Simulation summary

Within HSE, Li on Ga's site next to Mn on Ga's site in wurtzite GaN (P63mc) (charge +1, spin 1/2, about Cs symmetry) (remark: the ground state is unsure; may not be the lowest state of this charge; may be spin-contaminated) is found to have a combined contribution of all gallium atoms to the net spin magnetisation of 0.11 electrons, a combined contribution of all lithium atoms to the net spin magnetisation of -0.02 electrons, a combined contribution of all manganese atoms to the net spin magnetisation of 2.18 electrons and a combined contribution of all nitrogen atoms to the net spin magnetisation of -1.27 electrons.

Within r2SCAN on HSE06 geometries, In_Ga–Mg_Ga in β-Ga2O3 (charge 0, spin 1/2, on the Ga site with 6 O at a mean 2.00 Å and the Ga site with 6 O at a mean 2.00 Å, about C1 symmetry) is found to have a combined contribution of all gallium atoms to the net spin magnetisation of -0.02 electrons, a combined contribution of all indium atoms to the net spin magnetisation of 0.00 electrons, a combined contribution of all magnesium atoms to the net spin magnetisation of -0.01 electrons and a combined contribution of all oxygen atoms to the net spin magnetisation of 1.02 electrons.